Calculated properties

r²SCAN predicts that La2WO5 (space group C2/m) has a density of 7.35 g/cc, an energy above the convex hull of competing phases of 33 meV atom⁻¹ and an energy of cohesion of 6.95 eV atom⁻¹.